Simulation summary

Ag16 O48 Pt1 Ta15 (space group R-3) by r²SCAN -> atomic volume 12 Å³/atom